Simulation summary

tetragonal Fe2Pt(001) surface (No. 141), 16.9 Å slab
functional: MACE-MPA-0 (machine-learned potential)
surface energy: 1.81 J/m²

tetragonal Y2ZnAl(110) surface (No. 123), 10.0 Å slab
functional: WC
remark: doubtful: it includes the strain energy of another functional's geometry
surface energy: 1.39 J/m²